Within a dielectric-dependent hybrid with spin–orbit coupling, the La0.5Y0.5LuO3/SrHfO3 heterojunction, strained to BaSnO3 (001) (remark: this method failed a lab check: barrier for electrons) is found to have a conduction band lineup (SrHfO3 measured from La0.5Y0.5LuO3) of -0.912 eV.